Computed values

Within GGA-PBE, Cd3HgSe4 (space group #215) is found to have an energy relative to the composition-weighted average of HgSe and CdSe in their F-43m forms of 3.442 meV/atom.